First-principles data

## Cu2SiSSe2 (space group Cmc21), (100) surface, 11.4 Å film
HSE06 results
ionization potential: 5.72 eV

## Al4 As2 In1 Sb3 (space group Cm, No. 8), (010)-oriented surface, thickness t = 4.3 Å
HSE12 results
ionization potential: 5.78 eV

## Pt1 Se4 Te1 (space group P-1, No. 2), two-dimensional crystal, 1 layer thick
r²SCAN+D3(BJ) results
ionization potential: 5.21 eV

## As3 In5 P2 (space group C2, No. 5), (100)-oriented surface, thickness t = 9.5 Å
PBEsol results
ionization potential: 4.74 eV

## Se6 Ti1 Zr2, two-dimensional crystal
HSE06 results
ionization potential: 5.98 eV

## pucherite (BVO), (010)-oriented surface, thickness t = 11.9 Å
LDA results
ionization potential: 7.78 eV

## S1 Sb4 Te5, two-dimensional crystal
PBEsol results
ionization potential: 4.85 eV

## Ca2 Hf1 O4 (space group Pbam, No. 55), (100)-oriented surface, thickness t = 5.7 Å
mTASK results
ionization potential: 4.67 eV

## As2 Ca2 Ra1 (space group P-3m1, No. 164), (11-20)-oriented surface, thickness t = 9.7 Å
r²SCAN results
ionization potential: 3.63 eV

## F4 O2 Rb2 Te1, slab cut parallel to the (110) plane, t_film ≈ 10 Å, surface ∥ parent {10-10}_hex, Tl replacing the outermost Rb
LDA results
ionization potential: 6.79 eV

## Cl5 Cs2 Tl1 (space group I4mm, No. 107), (100)-oriented surface, thickness t = 11.6 Å
HSE06 results
ionization potential: 7.97 eV

## ScPS4, sheet
LDA results
ionization potential: 6.66 eV

## Ge1 I2 La2 (space group P-3m1, No. 164), two-dimensional crystal, 1 layer thick
PBEsol+D3 results
ionization potential: 4.85 eV

## GeSiO4 (space group P-421m), (001) surface, 16.7 Å film
PBEsol results
ionization potential: 6.34 eV

## palladium phosphide sulfide (space group Pbcn, No. 60), two-dimensional crystal, 1 layer thick
SCAN+rVV10 results
ionization potential: 6.07 eV

## Ruddlesden-Popper Sr3Fe2O6, (101)-oriented surface, thickness t = 7.5 Å
r²SCAN+rVV10 results
remark: not the ground state
ionization potential: 3.58 eV